Calculated properties

SrSb₂O₆ (#193) was studied in r2SCAN, where its h⁺ polaron eff. mass equals 7.5 m_0.
NaBa3BiO6 (R-3c) was studied in r2SCAN, where its h⁺ polaron eff. mass equals 12 m_0.
beta-V₂O₅ was studied in r2SCAN+rVV10 and r2SCAN, where its h⁺ polaron eff. mass equals 7.5 m_0.
Within r2SCAN, ZnSiAsP (#24) is found to have a h⁺ polaron eff. mass of 0.41 m_0.
Within r2SCAN+rVV10 and r2SCAN, Ba4CaS5 (R-3m) is found to have a h⁺ polaron eff. mass of 2.3 m_0.
SrCa4Te5 (I4/mmm) was studied in r2SCAN+rVV10 and r2SCAN, where its h⁺ polaron eff. mass equals 0.75 m_0.
Within r2SCAN+rVV10 and r2SCAN, SiSe (Cmc21) is found to have a h⁺ polaron eff. mass of 1.3 m_0.
MoO₃ (#7) was studied in r2SCAN+rVV10 and r2SCAN, where its h⁺ polaron eff. mass equals 9.5 m_0.
ordered Ga₀.₅Al₀.₅PS₄ (#16) was studied in r2SCAN+rVV10 and r2SCAN, where its h⁺ polaron eff. mass equals 2.6 m_0.
Within r2SCAN, ZnGa₂GeN₄ (#121) is found to have a h⁺ polaron eff. mass of 1.3 m_0.
KPrSiSe₄ (#4) was studied in r2SCAN+rVV10 and r2SCAN, where its h⁺ polaron eff. mass equals 1.6 m_0.
Within r2SCAN, cubic La₂O₃ (#206) is found to have a h⁺ polaron eff. mass of 8.3 m_0.